Calculated properties

Q: What does RPBE on r²SCAN geometries give for Ta migration by the interstitial mechanism in TiC in Fm-3m (remark: not checked against measurements)?
A: The E_int − E_min, with E_int for the true interstitial and E_min for the lowest-energy form, on a host site is 2.64 eV.

Task: estimate the r²SCAN result for migration of the Ta interstitial in divanadium nitride (V2N) in P-31m, trigonal (remark: not checked against measurements).
Answer: E_int − E_min, with E_int for the true interstitial and E_min for the lowest-energy form, on a host site 1.09 eV

Task: estimate the RPBE on r²SCAN geometries result for migration of the Mo interstitial in vanadium(III) nitride (VN) in P-6m2, hexagonal (remark: not checked against measurements).
Answer: E_int − E_min, with E_int for the true interstitial and E_min for the lowest-energy form, on a host site 1.31 eV

Task: estimate the optB86b-vdW on r²SCAN geometries result for Os migration by the interstitial mechanism in WN in Pm-3m (remark: not checked against measurements; a lower, disordered structure isn't counted).
Answer: E_int − E_min, with E_int for the true interstitial and E_min for the lowest-energy form, on a host site 0.43 eV